At the GGA-PBEsol level, Mg₆ZnO₇ (I4/mmm, No. 139) ((110)-plane biaxial strain: +1.6%) shows an E(ε) − E(0) of 4.264 meV per atom and a ⟨σ∥⟩ (tension positive) of 4.652 GPa. At the WC level, zinc-blende GaAs (F-43m) (+3% uniaxial strain along [001]) shows an E(ε) − E(0) of 5.046 meV per atom and a tension-positive uniaxial stress of 2.408 GPa.